crystal; symmetry; case; method; remark; result; experimental value
Tl2ZnSnSe4; I-42m; (100) surface, 8.0 Å film; r²SCAN; -; valence band maximum below the vacuum level 6.09 eV; -
InAl3Te4; P63mc; As substituting for Te (site 1 of 4), 1 in 24; rVV10; -; substitution energy E_sub 0.69 eV; -
GeSi3C3Sn; Amm2, No. 38; -; GGA-PBEsol; -; density of states N(E) averaged over approximately EF ± 0.4 eV 0.114 states/eV per atom; -
ScZrRuIn; P4mm, No. 99; -; PET-MAD-S 1.6 (machine-learned potential); -; "elastic constant C44 41.53 GPa; Hill-averaged Poisson ratio 0.297; longitudinal wave speed cL in a polycrystal 4.215 km/s; transverse acoustic velocity vT in polycrystalline form 2.267 km/s; Debye temperature from elastic constants 278.0 K"; -
zinc-blende InSb; F-43m; -; HSE; -; "calculated max. energy gap near EF 0.407 eV; calculated HOMO-LUMO gap 0.407 eV"; band gap = 0.17 eV (zincblende, 300 K)
Cd2Zn4S3Se3; Pmm2, No. 25; neutral vacant selenium site (site 2 of 3), 24-atom cell, from the pure elements; GGA-PBEsol; -; defect formation enthalpy ΔHf 3.36 eV; -
Hf2TiSiC4; P3m1, No. 156; tantalum incorporated on the titanium sublattice, 1 in 4; DFT-LDA; doubtful; "total spin magnetic moment of the cell 0.004 μ_B; maximum local spin moment 0.000 μ_B"; -
Sc3Ni2Ga (110); P4/mmm, No. 123; 6.7 Å film; DFT-LDA; doubtful: it includes the strain energy of another functional's geometry; E_surf 1.57 J/m²; -
PdAuBi6 (11-20); R-3, No. 148; 10.5 Å film; DFT-LDA; -; calculated electronic band gap 0.00 eV; -
ScCoFeGe2 (100); I-4m2, No. 119; 7.7 Å film; EV93; doubtful; work function φ 3.84 eV; -
Mg3ZnSn2O8; Imm2; neutral Mg interstitial, 28-atom cell; mBEEF; -; "calculated max. energy gap near EF 1.117 eV; calculated HOMO-LUMO gap 1.117 eV"; -
BaRh2Si2; P21/c, No. 14; -; WC; -; density of states N(E) averaged over approximately EF ± 0.4 eV 0.342 states/eV per atom; -
tetragonal YNbO4; I41/a; -; evGW@r²SCAN; -; "calculated max. energy gap near EF 6.535 eV; calculated HOMO-LUMO gap 6.535 eV"; YNbO4 (C2/c): optical gap = 4.3 eV (luminescence excitation spectrum)
Au3GaAl2; P21/m, No. 11; -; r²SCAN+D3(BJ)+SOC; -; density of states N(E) averaged over approximately EF ± 0.4 eV 0.257 states/eV per atom; -
Pb4SnS5; C2/m, No. 12; phosphorus incorporated on the sulfur sublattice (next to 5 Pb and 1 Sn), 1 in 15; PET-MAD-S 1.6 (machine-learned potential); -; substitution energy E_sub 1.39 eV; -
Ag2HgSnSSe3; Cm, No. 8; indium incorporated on the mercury sublattice, 1 in 4; GGA-PBEsol; -; substitution energy E_sub -0.42 eV; -
ordered Hf0.5Zr0.5Se1.5Te0.5; C2/m, No. 12; 2D sheet, 3 layers; HISS; -; valence band maximum below the vacuum level 5.87 eV; -
TiAsSe4; P2/m; -; HLE17; -; density of states N(E) averaged over approximately EF ± 0.4 eV 0.470 states/eV per atom; -
Zr3S2Se4; -; neutral S-on-Se antisite (site 2 of 2) in a sheet, 27-atom cell, from the pure elements; mBEEF; doubtful: it includes the strain energy of another functional's geometry; defect formation enthalpy ΔHf -0.43 eV; -
BaAsF (110); Cmcm, No. 63; 8.5 Å film; r²SCAN; doubtful; density of states N(E) averaged over approximately EF ± 0.2 eV 0.312 states/eV per atom; -
NbW3; P42/mmc, No. 131; neutral vacant tungsten site (12-fold site), 32-atom cell, Nb-rich; HSE; doubtful: it includes the strain energy of another functional's geometry; defect formation enthalpy ΔHf 4.00 eV; -
Ni3PtTiSi3; Cmm2, No. 35; -; HSE03; doubtful: it includes the strain energy of another functional's geometry; mixing energy relative to Ni4TiSi3 and Pt4TiSi3 in the Cmm2 structure 46.61 meV atom⁻¹; -
ScZrIn (10-10); P63/mmc, No. 194; 4.3 Å film; GGA-PBEsol; -; calculated electronic band gap 0.00 eV; -
orthorhombic barium orthosilicate; Pnma, No. 62; iron incorporated on the silicon sublattice, 1 in 4; HSE; doubtful; substitution energy E_sub 6.00 eV; -
Y3Ir; Pnma; (010) surface, 9.2 Å film; r²SCAN; -; density of states N(E) averaged over approximately EF ± 0.2 eV 1.286 states/eV per atom; -
ordered YAuSi0.75Ge0.25; Cm, No. 8; -; r²SCAN; -; "crystal density 8.697 g/cm³; mean nearest-neighbour distance 2.670 Å; lattice parameter along the a axis 17.18 Å; lattice constant b 4.304 Å; unit-cell parameter c 7.450 Å; conventional-cell β 115.7 deg"; -
CuRu4Ni3; P2/m, No. 10; -; PET-OMat-S (machine-learned potential); -; mean atomic volume 12.6 Å3/atom; -
Ca2MgAsSb; Cmc21; (100) surface, 8.8 Å film; HSE12s+SOC; -; valence band maximum below the vacuum level 3.94 eV; -
Ni2AuCuSn4; P-3m1, No. 164; bismuth incorporated on the tin sublattice (next to 3 Cu and 3 Ni), 1 in 16; HSE03; -; density of states N(E) averaged over approximately EF ± 0.4 eV 0.344 states/eV per atom; -
LaZnAl; C2/m, No. 12; -; MACE-MPA-0 (machine-learned potential); -; "Hill-averaged shear modulus GH 28.68 GPa; isotropic Young's modulus in the Voigt–Reuss–Hill (VRH) scheme 73.00 GPa; Hill-averaged Poisson ratio 0.273; longitudinal wave speed cL in a polycrystal 4.103 km/s; transverse acoustic velocity vT in polycrystalline form 2.294 km/s; Debye temperature from elastic constants 265.5 K"; -
Zr2N (001); I41/amd, No. 141; 9.5 Å film; HSE; -; density of states N(E) averaged over approximately EF ± 0.2 eV 0.358 states/eV per atom; -
HfTa2NbC4; Pmm2; neutral Hf vacancy, 32-atom cell; r²SCAN; -; "average outward relaxation of the first-neighbor shell around the defect 0.030 Å; maximum atomic displacement in the host lattice 0.082 Å"; -